DFT results

pristine AlN(10-10), ordered monolayer of the sulfonic acid C8H18O3S (R-SO3H → RSO3* + H*, R = octyl, H* on a surface anion), 2.59 molecules per nm², 2 per cell by BEEF-vdW on rev-vdW-DF2 geometries (remark: not checked against measurements) → grafting energy per molecule from the vapour onto the ungrafted surface (favourable when negative) -5.17 eV